When the Sn$_{\mathrm{Hf}}$-La$_{\mathrm{Hf}}$ associate in baddeleyite-type hafnia (charge 0, spin 1/2, about C1 symmetry, nucleus: Hf with 7 O at 2.02 to 2.30 Å, 2.16 Å from the atom with the most spin) is calculated with r²SCAN on HSE06 geometries (remark: the isotropic part lacks core polarization), the isotropic ¹⁷⁷Hf hyperfine coupling a is -10.6 MHz and the axial ¹⁷⁷Hf hyperfine coupling b (A∥ = a + 2b) is 1.06 MHz.